AgPbI₃ (space group Cmc2₁), sheet, 1-layer; HSE12s; electron affinity: 3.67 eV
SrIrGaO₆ (space group P312), Pb_Ga, substitution level 1/6; PBEsol; substitution energy: 2.17 eV
Ga₂Te₅(101) surface (space group I4/m), 20.6 Å thick; PET-MAD-S 1.6+D3(BJ) (machine-learned potential); surface energy: 0.44 J/m²
NiSn₂ (space group Fm3̄m); SevenNet-l3i5 (machine-learned potential); bulk modulus: 76 GPa
Ga3AlAs2Sb2 (space group P1), neutral H interstitial, 32-atom cell, from the pure elements; r²SCAN; formation energy: 1.38 eV
ordered In₀.₆Al₀.₄P₀.₈As₀.₂(010) surface (space group Imm2), 8.1 Å thick; BEEF-vdW; electron affinity: 4.26 eV
ZnAl₂SiAs₄ (space group I4̄2m); PBEsol; formation energy: -0.30 eV per atom
L12 TmIn₃; SCAN+rVV10; density of states within about 0.2 eV of the Fermi level: 1.989 states/eV per atom; mean Fermi velocity: 1.996 10⁵ m/s; spin polarisation near the Fermi level: -79.94 %; largest spin moment on one atom: 1.447 μB
Ca₃MnGa₃Ge₂(101̄0) surface (space group P6̄2m), 6.0 Å thick; HISS; work function: 3.29 eV
TaW₂Mo (space group Fm3̄m), neutral v_Mo, 32-atom supercell, elemental reference states; BEEF-vdW (remark: doubtful: it includes the strain energy of another functional's geometry); formation energy: 4.93 eV
LaRu2Si2N (space group I4/mmm), (100) surface, 8.1 Å film; SevenNet-l3i5 (machine-learned potential); surface energy: 1.56 J/m²
Ti₄NbGa₃ (space group I4/mcm); SevenNet-l3i5 (machine-learned potential); elastic constant C44: 18.53 GPa; Poisson's ratio (Hill average): 0.364; longitudinal speed of sound in a polycrystal: 5.043 km/s; transverse speed of sound in a polycrystal: 2.334 km/s; elastic Debye temperature: 306.3 K
MgZr₆Sn (space group P6̄m2), neutral v_Zr (site 2 of 2), 24-atom supercell, elemental reference states; LDA (remark: doubtful: it includes the strain energy of another functional's geometry); formation energy: 2.39 eV
MgGaAlSe₃Te (space group P1); r²SCAN; elastic Debye temperature: 240.2 K
MgY₂Ag₅ (space group I4/mmm); r²SCAN; lattice constant a: 4.986 Å; lattice constant c: 13.39 Å
Fe₅Pt₂Pd₂Ni (space group P4mm); SevenNet-0 (machine-learned potential) (remark: without LO-TO splitting); highest zone-center phonon: 276 cm⁻¹